DFT results

Crystal, Space group, System, Functional, Remark, Result
SrPtCuZn intermetallic, "R3m, no. 160", -, HISS, doubtful, density of states within about 0.4 eV of the Fermi level 0.295 states/eV per atom
CaPb2SnTe3S, "Pm, no. 6", -, r²SCAN, -, hole mass (harmonic mean over directions) 0.157 m_e; energy of mixing from CaPb2SnTe4 and CaPb2SnS4 in the P2/m structure 34.83 meV/atom
HfTaB4, P6/mmm, "(11-20) surface, 6.2 Å film", rMS-RPBEl, doubtful: it includes the strain energy of another functional's geometry, surface energy 2.95 J/m²
Sc2Fe3RuC2P2, "Cm, no. 8", -, PET-OMat-S (machine-learned potential), -, bulk modulus 205 GPa
La4Zn3Ga intermetallic, "R-3m, no. 166", "(11-20) face, slab thickness = 5.2 Å", HISS, -, calculated band gap 0.00 eV
ordered PbS0.75Se0.25, "Pmmn, no. 59", "(010) face, slab thickness = 9.0 Å", GGA-PBEsol, -, surface energy 0.30 J/m²
yttrium palladium germanide (YPd2Ge2), "I4/mmm, no. 139", "(100) face, slab thickness = 8.4 Å", r²SCAN, -, work function 4.33 eV
ZrTeS4, P2/m, "sheet, 3 layers", r²SCAN+rVV10, -, electron affinity 4.86 eV